According to r2SCAN, an O atom (bonded to 2 In and 1 Zn; to 3 In without the defect; 3.55 Å from the defect) at interstitial H (charge -1; as a hydroxyl; nearest metals In at 2.4 Å, In at 2.5 Å, In at 2.6 Å, In at 2.7 Å and In at 2.9 Å) in amorphous oxide with a metal composition of In:Ga:Zn = 10:1:1 (remark: such values missed their lab check; a learned potential made the glass; the structure isn't a minimum in HSE06; it may ionize in a larger cell; metals trap two of the electrons, and in HSE06 such forms are almost never as stable as charge +1; includes a lasting rearrangement of the glass) has a ¹⁷O quadrupole coupling constant (C_Q) of 4.84 MHz and a ηQ of 0.31.

According to PBEsol ΔSCF on r2SCAN+rVV10 geometries, a Cl atom (bonded to Mo, and to Rh of the surface) of intact adsorbed MoO2Cl2 on bare Rh(111) surface (surface coverage 1.01 nm⁻²) (remark: its lab check passed, but had no case like this; at best metastable, as a reacted form is lower) has a Cl 2p3/2 BE (vs. EF, one-point calibration to experiment) of 198.64 eV.